Computed values

We ran HISS on a Si vacancy with added 3 H near the interface of amorphous SiO2 on amorphous InGaZnO4 (1.8 Å into the amorphous SiO2 from interface 1) (remark: one site in one model; includes a wider rearrangement of the stack; the same calculation in HSE06 missed its lab check) and found that its transition level above valence band of amorphous InGaZnO4 (+3/+1) is 1.29 eV.